DFT results

DFT-PBEsol run on SnGe5Se5Te [P3m1], neutral tellurium vacancy, 48-atom cell, from the pure elements finished: E_form = 2.15 eV
PET-OMat-S (machine-learned potential) run on Rb5Hg19 [I4/m], neutral rubidium vacancy (16-fold site), 24-atom cell, Rb-rich finished: E_form = 1.09 eV